First-principles data

compound	symmetry	case	lab value	method	remark	result
trigonal VZnF6	P312, No. 149	-	-	GGA-PBEsol	-	formation energy per atom -2.61 eV per atom
tetragonal AgSrBa	I4mm, No. 107	-	-	HISS	doubtful	Fermi velocity averaged over the Fermi surface 3.972 10⁵ m/s
tetragonal TiSiO4	I-4, No. 82	-	-	PBEsol+DMFT	-	computed band-gap energy 5.38 eV
hexagonal InPd5	P-62m, No. 189	-	-	GGA-PBEsol	-	B0 183 GPa
SrPb3Se4	Cmmm	-	-	HLE17	doubtful	harmonic mean of the directional hole effective masses 0.220 m_e
Hg2SnSiAs4	I-4	-1% biaxial strain in the (001) plane	-	GGA-PBEsol	without LO-TO splitting	highest optical phonon frequency at Γ 361 cm⁻¹
tetragonal CdZnGeSiAs4	I-4, No. 82	-	-	MACE-MPA-0 (machine-learned potential)	-	polycrystalline transverse sound velocity 2.013 km s⁻¹; Debye temperature ΘD from the average sound velocity 232.2 K
tetragonal NbZrSb	I4/mmm, No. 139	-	-	PET-MAD-S 1.6 (machine-learned potential)	without LO-TO splitting	highest optical phonon frequency at Γ 219 cm⁻¹
tetragonal VTi3CN3	P4mm, No. 99	-	-	vdW-DF2	-	formation energy per atom -1.34 eV per atom
Sc2CoPt3Ag2	Fmmm	-	-	GGA-PBEsol	-	net magnetization 0.07 μB/atom
orthorhombic Co5AlTa2	C222, No. 21	ε_[100] = -1.2%, uniaxial	-	optB86b-vdW	-	density of states within about 0.2 eV of the Fermi energy 0.948 states/eV per atom; spin polarization near the Fermi level -25.17 %; maximum spin magnetic moment on a single atom 0.868 μB
RbIO3	Pmn21	-	-	GGA-PBEsol	-	formation energy per atom -1.11 eV per atom
monoclinic TiHf2S4Se2	Cm, No. 8	-	-	HSE06+D3(BJ)	without LO-TO splitting	highest optical phonon frequency at Γ 346 cm⁻¹
orthorhombic TaCs3O2S2	Imm2, No. 44	at 1.5 GPa	-	GGA-PBEsol	-	frequency of the lowest Γ-point optical mode (negative values denote imaginary frequencies) -76.50 cm⁻¹; relative permittivity εr (electronic contribution, averaged over directions) 3.419; long-wavelength refractive index n∞ averaged over polarisation directions 1.849
tetragonal AlAuSe2	P-4m2, No. 115	-	-	MS2	doubtful: it includes the strain energy of another functional's geometry	formation energy per atom -0.30 eV per atom
rhombohedral AlInPSb	R3m, No. 160	ε_[1-100] = +2.4%, uniaxial	-	SOGGA	-	elastic strain energy 2.988 meV/atom; stress along the uniaxial loading direction (positive for tension) 1.671 GPa
rock-salt TiN	Fm-3m	-	plasma energy 7 eV	GGA-PBEsol	-	density of states within about 0.2 eV of the Fermi energy 0.402 states/eV per atom; Fermi velocity averaged over the Fermi surface 7.301 10⁵ m/s; polarization-averaged intraband plasma energy 7.911 eV; orientation-averaged ρλ product 5.971 10⁻¹⁶ Ω m²
tetragonal CuPd2V	P4/mmm, No. 123	-	-	vdW-DF3-opt1	-	B0 196 GPa
tetragonal Ag3PdZr4	P4/mmm, No. 123	-	-	AM05	doubtful: it includes the strain energy of another functional's geometry	formation energy per atom -0.18 eV per atom
tetragonal SnNiCu2	P4/mmm, No. 123	-	-	GGA-PBEsol	without LO-TO splitting	highest optical phonon frequency at Γ 225 cm⁻¹
GdIr2Si2	I4/mmm	-2% biaxial strain in the (001) plane	-	HSE	-	density of states within about 0.4 eV of the Fermi energy 0.246 states/eV per atom; maximum spin magnetic moment on a single atom 7.152 μB; elastic strain energy 18.27 meV/atom; mean in-plane stress σ∥ (positive = tensile) -9.104 GPa
tetradymite (Bi2Te2S)	-	-	-	BEEF-vdW	without LO-TO splitting	highest optical phonon frequency at Γ 190 cm⁻¹
rhombohedral Hf2BTe	R-3m, No. 166	-	-	GGA-PBEsol	-	B0 129 GPa
rhombohedral CsSbS2	R-3m, No. 166	-	-	vdW-DF-C09	-	formation energy per atom -0.95 eV per atom